Simulation summary

* Hg$_{4}$CdSe$_{2}$Te$_{3}$ (I$\bar{4}$m2): PET-MAD-S 1.6 (machine-learned potential) VRH shear modulus G 11.04 GPa, Young's modulus (Voigt–Reuss–Hill average) 30.41 GPa, C$_{11}$ 62.11 GPa, C$_{12}$ 24.13 GPa, C$_{13}$ 37.21 GPa, C$_{33}$ 49.01 GPa
* In5Ga2Sb7 (I-4m2): PBEsol VRH shear modulus G 22.32 GPa, Young's modulus (Voigt–Reuss–Hill average) 57.41 GPa, C$_{11}$ 77.83 GPa, C$_{12}$ 21.50 GPa, C$_{13}$ 34.59 GPa, C$_{33}$ 65.20 GPa
* Pt$_{5}$TiP (P4/mmm): MACE-MPA-0 (machine-learned potential) VRH shear modulus G 63.00 GPa, Young's modulus (Voigt–Reuss–Hill average) 171.4 GPa, C$_{11}$ 284.5 GPa, C$_{12}$ 191.4 GPa, C$_{13}$ 146.5 GPa, C$_{33}$ 305.8 GPa
* SnCaAs$_{2}$O$_{8}$ (C2/m): PBEsol VRH shear modulus G 39.05 GPa, Young's modulus (Voigt–Reuss–Hill average) 96.09 GPa, ν$_{VRH}$ 0.231, longitudinal sound velocity v$_{l}$ (polycrystalline) 5.008 km/s, isotropic aggregate V$_{S}$ 2.964 km/s
* WLu$_{3}$Y$_{3}$O$_{12}$ (R3): PBEsol VRH shear modulus G 70.86 GPa, Young's modulus (Voigt–Reuss–Hill average) 184.8 GPa, highest Γ-point phonon frequency of the simulation cell 786.3 cm⁻¹, mixing enthalpy with respect to R$\bar{3}$ Y$_{6}$WO$_{12}$ and R$\bar{3}$ Lu$_{6}$WO$_{12}$ 1.453 meV/atom, ν$_{VRH}$ 0.304, longitudinal sound velocity v$_{l}$ (polycrystalline) 5.650 km/s
* CdPbCaO$_{2}$Cl$_{2}$ (Cm): SevenNet-l3i5 (machine-learned potential) VRH shear modulus G 13.91 GPa, Young's modulus (Voigt–Reuss–Hill average) 36.77 GPa, ν$_{VRH}$ 0.322, longitudinal sound velocity v$_{l}$ (polycrystalline) 3.241 km/s, isotropic aggregate V$_{S}$ 1.660 km/s, θ$_{D}$ from elastic constants 198.3 K
* CdPb3Ga4O10 (P1): SevenNet-0 (machine-learned potential) VRH shear modulus G 14.03 GPa, Young's modulus (Voigt–Reuss–Hill average) 36.41 GPa, ν$_{VRH}$ 0.298, longitudinal sound velocity v$_{l}$ (polycrystalline) 2.728 km/s, isotropic aggregate V$_{S}$ 1.464 km/s, θ$_{D}$ from elastic constants 191.1 K
* GaKPH (P3m1): PBEsol VRH shear modulus G 26.35 GPa, Young's modulus (Voigt–Reuss–Hill average) 64.46 GPa, C$_{11}$ 106.1 GPa, C$_{12}$ 28.35 GPa, C$_{13}$ 19.49 GPa
* ZrTeSe$_{4}$ (C2/m): PET-OMat-S+D3(BJ) (machine-learned potential) VRH shear modulus G 20.44 GPa, Young's modulus (Voigt–Reuss–Hill average) 51.49 GPa, ν$_{VRH}$ 0.260
* ordered InP$_{0.25}$As$_{0.75}$ (C2/m): PET-OMat-S (machine-learned potential) VRH shear modulus G 21.33 GPa, Young's modulus (Voigt–Reuss–Hill average) 57.08 GPa, ν$_{VRH}$ 0.338, longitudinal sound velocity v$_{l}$ (polycrystalline) 3.685 km/s, isotropic aggregate V$_{S}$ 1.823 km/s, θ$_{D}$ from elastic constants 213.8 K
* GeAlSbSe (P3m1): SevenNet-l3i5+D3(BJ) (machine-learned potential) VRH shear modulus G 10.51 GPa, Young's modulus (Voigt–Reuss–Hill average) 25.91 GPa, C$_{11}$ 60.47 GPa, C$_{12}$ 27.11 GPa, C$_{13}$ 5.64 GPa, C$_{33}$ 9.66 GPa
* Ba2TlSbO6 (I4/m): SevenNet-0 (machine-learned potential) (remark: doubtful: the cell is unstable against strain in DFT) VRH shear modulus G 41.54 GPa, Young's modulus (Voigt–Reuss–Hill average) 110.9 GPa, C$_{11}$ 181.4 GPa, C$_{12}$ 68.44 GPa, C$_{13}$ 85.16 GPa, C$_{33}$ 163.8 GPa
* Au$_{2}$Rb$_{3}$Cs$_{3}$Br$_{4}$ (C2/m): PBEsol VRH shear modulus G 5.71 GPa, Young's modulus (Voigt–Reuss–Hill average) 14.78 GPa, highest Γ-point phonon frequency of the simulation cell 85.78 cm⁻¹, mixing enthalpy with respect to Immm Rb$_{3}$AuBr$_{2}$ and Immm Cs$_{3}$AuBr$_{2}$ 3.343 meV/atom, ν$_{VRH}$ 0.294, longitudinal sound velocity v$_{l}$ (polycrystalline) 2.111 km/s
* NbRhNi4 (F-43m): PET-OMat-S (machine-learned potential) VRH shear modulus G 104.0 GPa, Young's modulus (Voigt–Reuss–Hill average) 269.3 GPa, C$_{11}$ 351.9 GPa, C$_{12}$ 151.0 GPa, C$_{44}$ 106.5 GPa, ν$_{VRH}$ 0.294
* Sr2GeAl7 (P-4m2): SevenNet-0 (machine-learned potential) VRH shear modulus G 11.59 GPa, Young's modulus (Voigt–Reuss–Hill average) 32.26 GPa, C$_{11}$ 66.52 GPa, C$_{12}$ 31.97 GPa, C$_{13}$ 45.73 GPa, C$_{33}$ 79.13 GPa
* Sn$_{2}$Li$_{2}$AgCsS$_{4}$ (Cm): MACE-MPA-0 (machine-learned potential) VRH shear modulus G 4.78 GPa, Young's modulus (Voigt–Reuss–Hill average) 11.88 GPa, ν$_{VRH}$ 0.242, longitudinal sound velocity v$_{l}$ (polycrystalline) 2.109 km/s, isotropic aggregate V$_{S}$ 1.230 km/s, θ$_{D}$ from elastic constants 127.1 K
* AlCuNiTi (P6$_{3}$mc): EAM (force field) VRH shear modulus G 21.49 GPa, Young's modulus (Voigt–Reuss–Hill average) 59.05 GPa, C$_{11}$ 111.1 GPa, C$_{12}$ 81.91 GPa, C$_{13}$ 43.39 GPa, C$_{33}$ 144.9 GPa
* AlInAg$_{2}$Cu$_{2}$Zr$_{2}$ (P$\bar{4}$m2): MACE-MPA-0 (machine-learned potential) VRH shear modulus G 45.28 GPa, Young's modulus (Voigt–Reuss–Hill average) 121.0 GPa, C$_{11}$ 198.8 GPa, C$_{12}$ 65.23 GPa, C$_{13}$ 105.0 GPa, C$_{33}$ 158.1 GPa
* Ca$_{2}$BN$_{2}$Cl (R$\bar{3}$m): PET-OMAD-S (machine-learned potential) VRH shear modulus G 18.90 GPa, Young's modulus (Voigt–Reuss–Hill average) 51.26 GPa, C$_{11}$ 103.6 GPa, C$_{12}$ 41.43 GPa, C$_{13}$ 35.10 GPa, C$_{33}$ 102.9 GPa
* Ni$_{2}$Co (I4/mmm): SevenNet-0 (machine-learned potential) VRH shear modulus G 72.78 GPa, Young's modulus (Voigt–Reuss–Hill average) 194.7 GPa, C$_{11}$ 316.2 GPa, C$_{12}$ 111.5 GPa, C$_{13}$ 171.3 GPa, C$_{33}$ 258.3 GPa
* ordered ZnTe$_{0.75}$Se$_{0.25}$ (Cm): MACE-MPA-0 (machine-learned potential) (remark: doubtful: this method may have relaxed the cell to another structure than the given one) VRH shear modulus G 8.56 GPa, Young's modulus (Voigt–Reuss–Hill average) 21.19 GPa, highest Γ-point phonon frequency of the simulation cell 215.0 cm⁻¹, mixing enthalpy with respect to I4/m ZnSe and I4/m ZnTe 5.492 meV/atom
* MgCdSi2P4 (I-4): PET-OMAD-S (machine-learned potential) VRH shear modulus G 29.06 GPa, Young's modulus (Voigt–Reuss–Hill average) 77.53 GPa, C$_{11}$ 111.8 GPa, C$_{12}$ 57.29 GPa, C$_{13}$ 69.43 GPa, C$_{33}$ 86.66 GPa
* CuAgCoBr4 (I-4): SevenNet-0 (machine-learned potential) VRH shear modulus G 5.20 GPa, Young's modulus (Voigt–Reuss–Hill average) 14.18 GPa, highest Γ-point phonon frequency of the simulation cell 202.4 cm⁻¹, mixing enthalpy with respect to I$\bar{4}$2m Cu$_{2}$CoBr$_{4}$ and I$\bar{4}$2m Ag$_{2}$CoBr$_{4}$ 1.280 meV/atom, ν$_{VRH}$ 0.364, longitudinal sound velocity v$_{l}$ (polycrystalline) 2.336 km/s
* HgCd$_{5}$Te$_{6}$ (P3m1): PET-MAD-S 1.6 (machine-learned potential) VRH shear modulus G 13.51 GPa, Young's modulus (Voigt–Reuss–Hill average) 36.27 GPa, C$_{11}$ 57.74 GPa, C$_{12}$ 30.99 GPa, C$_{13}$ 25.13 GPa, C$_{33}$ 66.59 GPa